Crystal, Symmetry, System, Method, Remark, Result
boron arsenide, F-43m, "under a constant hydrostatic pressure of 8 GPa, in tension along [100], other stresses relaxed, stress and strain counted from the hydrostatic state", DFT (PBEsol), -, Cauchy stress at 1% tensile strain 2.71 GPa; Cauchy stress at 2.5% tensile strain 6.78 GPa; Cauchy stress at 5% tensile strain 13.7 GPa; Cauchy stress at 7.5% tensile strain 20.5 GPa; Cauchy stress at 10% tensile strain 27.2 GPa; Cauchy stress at 12.5% tensile strain 33.6 GPa
IrO2, P42/mnm, "rutile-type structure, in tension along [001], other stresses relaxed", RPBE, past the first instability in r2SCAN, Cauchy stress at 15% tensile strain 48.3 GPa; Cauchy stress at 17.5% tensile strain 48.0 GPa; Cauchy stress at 20% tensile strain 45.9 GPa
niobium nitride, Fm-3m, "in uniaxial strain normal to (110), lateral lattice held", r2SCAN meta-GGA, "in r2SCAN the structure is unstable, or nearly so, even before it's strained", Cauchy stress at 1.2% tensile strain 5.54 GPa; Cauchy stress at 3% tensile strain 13.1 GPa; Cauchy stress at 6% tensile strain 22.9 GPa; Cauchy stress at 9% tensile strain 29.9 GPa; Cauchy stress at 12% tensile strain 33.7 GPa; Cauchy stress at 15% tensile strain 35.8 GPa
Si3N4, P31c, "α-Si3N4-type structure, in tension along [0001], other stresses relaxed", DFT (PBEsol), -, Cauchy stress at 15% tensile strain 44.3 GPa; Cauchy stress at 17.5% tensile strain 48.8 GPa; Cauchy stress at 20% tensile strain 52.4 GPa; Cauchy stress at 22.5% tensile strain 55.2 GPa; Cauchy stress at 25% tensile strain 56.9 GPa; Cauchy stress at 27.5% tensile strain 57.0 GPa
titanium nitride, Fm-3m, "ordered alloy with cobalt at a site fraction x = 1/8 on the titanium sublattice, neutral Ti7CoN8 cell of symmetry Fm-3m, in tension along [100], other stresses relaxed", RPBE, -, Cauchy stress at 15% tensile strain 25.9 GPa; Cauchy stress at 17.5% tensile strain 25.1 GPa
palladium silicide, P-62m, "Fe2P-type structure, in tension along [0001], other stresses relaxed", DFT (PBEsol), -, Cauchy stress at 1% tensile strain 0.72 GPa; Cauchy stress at 2.5% tensile strain 1.76 GPa; Cauchy stress at 5% tensile strain 3.77 GPa; Cauchy stress at 7.5% tensile strain 5.64 GPa; Cauchy stress at 10% tensile strain 8.14 GPa
ruthenium, P6_3/mmc, "ordered alloy with zirconium at a site fraction x = 1/16 on the ruthenium sublattice, neutral Ru15Zr cell of symmetry P-6m2, in tension along [0001], other stresses relaxed", r2SCAN meta-GGA, "run without spin, though a magnetic state lies lower at the highest stress", Cauchy stress at 11.2% tensile strain 33.0 GPa; Cauchy stress at 12.5% tensile strain 32.8 GPa; Cauchy stress at 15% tensile strain 32.2 GPa
zirconium disilicide, Cmcm, "C49 structure, axes c < a < b, in tension along [100], other stresses relaxed", r2SCAN meta-GGA, past the first instability in r2SCAN, Cauchy stress at 25% tensile strain 24.3 GPa
beryllium selenide, F-43m, "in tension along [111], other stresses relaxed", r2SCAN meta-GGA, -, Cauchy stress at 13.8% tensile strain 12.5 GPa; Cauchy stress at 15% tensile strain 12.1 GPa
tungsten, Pm-3n, "A15 structure, in tension along [111], other stresses relaxed", r2SCAN meta-GGA, -, Cauchy stress at 15% tensile strain 30.3 GPa; Cauchy stress at 17.5% tensile strain 31.0 GPa; Cauchy stress at 20% tensile strain 30.6 GPa; Cauchy stress at 22.5% tensile strain 30.3 GPa
cobalt, Fm-3m, "in tension along [100], other stresses relaxed", DFT (PBEsol), past the first instability in PBEsol, Cauchy stress at 15% tensile strain 28.9 GPa; Cauchy stress at 17.5% tensile strain 32.4 GPa; Cauchy stress at 20% tensile strain 35.2 GPa; Cauchy stress at 22.5% tensile strain 37.7 GPa; Cauchy stress at 25% tensile strain 39.2 GPa; Cauchy stress at 27.5% tensile strain 39.7 GPa
calcium oxide, Fm-3m, "in tension along [111], other stresses relaxed", RPBE, past the first instability in r2SCAN, Cauchy stress at 50% tensile strain 43.1 GPa
tin disulfide, P-3m1, "1T polytype, in tension along [2-1-10], other stresses relaxed", rev-vdW-DF2, past the first instability in r2SCAN+rVV10, Cauchy stress at 32.5% tensile strain 10.5 GPa; Cauchy stress at 35% tensile strain 9.07 GPa
indium phosphide, F-43m, "ordered alloy with manganese at a site fraction x = 1/8 on the indium sublattice, neutral In7MnP8 cell of symmetry F-43m, in tension along [111], other stresses relaxed", r2SCAN meta-GGA, -, Cauchy stress at 15% tensile strain 12.4 GPa; Cauchy stress at 17.5% tensile strain 13.0 GPa; Cauchy stress at 20% tensile strain 12.8 GPa; Cauchy stress at 22.5% tensile strain 11.2 GPa
nickel disilicide, Fm-3m, "fluorite-type structure, in tension along [111], other stresses relaxed", DFT (PBEsol), -, Cauchy stress at 1% tensile strain 2.04 GPa; Cauchy stress at 2.5% tensile strain 4.79 GPa; Cauchy stress at 5% tensile strain 8.65 GPa; Cauchy stress at 7.5% tensile strain 10.9 GPa; Cauchy stress at 10% tensile strain 14.1 GPa; Cauchy stress at 12.5% tensile strain 17.2 GPa
silicon carbide, F-43m, "in uniaxial strain normal to (110), lateral lattice held", DFT (PBEsol), -, Cauchy stress at 1.2% tensile strain 5.90 GPa; Cauchy stress at 3% tensile strain 13.9 GPa; Cauchy stress at 6% tensile strain 25.6 GPa; Cauchy stress at 9% tensile strain 35.0 GPa; Cauchy stress at 12% tensile strain 42.4 GPa; Cauchy stress at 15% tensile strain 48.0 GPa
SiO2, P42/mnm, "rutile-type structure, in tension along [110], other stresses relaxed", r2SCAN meta-GGA, -, Cauchy stress at 1% tensile strain 5.63 GPa; Cauchy stress at 2.5% tensile strain 13.0 GPa
zirconium trialuminide, I4/mmm, "D023 structure, in tension along [110], other stresses relaxed", DFT (PBEsol), -, Cauchy stress at 15% tensile strain 17.2 GPa; Cauchy stress at 17.5% tensile strain 17.5 GPa; Cauchy stress at 20% tensile strain 17.1 GPa
ruthenium monosilicide, Pm-3m, "in uniaxial strain normal to (111), lateral lattice held", RPBE, past the first instability in r2SCAN, Cauchy stress at 45% tensile strain 30.5 GPa; Cauchy stress at 48% tensile strain 30.5 GPa; Cauchy stress at 51% tensile strain 30.5 GPa; Cauchy stress at 54% tensile strain 30.5 GPa; Cauchy stress at 57% tensile strain 30.4 GPa; Cauchy stress at 60% tensile strain 30.3 GPa
aluminum arsenide, F-43m, "in tension along [210], other stresses relaxed", RPBE, -, Cauchy stress at 27.5% tensile strain 14.2 GPa; Cauchy stress at 28.7% tensile strain 14.1 GPa; Cauchy stress at 30% tensile strain 13.7 GPa
rhodium silicide, P2_13, "B20 structure, in tension along [110], other stresses relaxed", RPBE, "past the peak, where the crystal may have given way", Cauchy stress at 8.8% tensile strain 10.0 GPa
cobalt aluminide, Pm-3m, "in uniaxial strain normal to (111), lateral lattice held", DFT (PBEsol), -, Cauchy stress at 1.2% tensile strain 4.49 GPa; Cauchy stress at 3% tensile strain 10.3 GPa; Cauchy stress at 6% tensile strain 18.1 GPa; Cauchy stress at 9% tensile strain 23.7 GPa; Cauchy stress at 12% tensile strain 27.7 GPa; Cauchy stress at 15% tensile strain 30.5 GPa
barium zirconate, Pm-3m, "cubic perovskite structure, in tension along [111], other stresses relaxed", RPBE, past the first instability in r2SCAN, Cauchy stress at 37.5% tensile strain 44.1 GPa; Cauchy stress at 40% tensile strain 45.2 GPa; Cauchy stress at 42.5% tensile strain 46.0 GPa; Cauchy stress at 45% tensile strain 46.6 GPa; Cauchy stress at 47.5% tensile strain 46.9 GPa; Cauchy stress at 50% tensile strain 47.1 GPa
indium arsenide, F-43m, "in uniaxial strain normal to (100), lateral lattice held", RPBE, -, Cauchy stress at 18% tensile strain 8.89 GPa; Cauchy stress at 21% tensile strain 9.76 GPa; Cauchy stress at 24% tensile strain 10.4 GPa; Cauchy stress at 27% tensile strain 11.0 GPa; Cauchy stress at 30% tensile strain 11.3 GPa; Cauchy stress at 33% tensile strain 11.5 GPa